Computed values

Crystal, Case, Theory, Remark, Fermi contact term of the ⁶⁹Ga nucleus [MHz], ⁶⁹Ga hyperfine tensor eigenvalue closest to zero [MHz], Intermediate-magnitude principal value of the ⁶⁹Ga hyperfine tensor [MHz], ⁶⁹Ga hyperfine coupling Azz (largest-magnitude principal value) [MHz]
In-Ga-O in the amorphous phase (In:Ga at. ratio 1:5), "Ga atom (neighbours O at 1.85, 1.85 and 1.85 Å; nearest metal Ga at 2.78 Å; 1.99 Å from the defect) with the most spin in its sphere at an O vacancy (charge +1; the missing O was bonded to 3 Ga; nearest metals Ga at 1.9 Å, Ga at 2.0 Å, Ga at 2.4 Å, Ga at 2.9 Å and In at 3.7 Å)", HSE06 on r2SCAN geometries, not checked against measurements; a learned potential made the glass; this method's Ga and In couplings were 30 to 70% too small in two measured radicals; the isotropic part lacks core polarization; this form is never the stable one in HSE06, 1262, 1204, 1207, 1374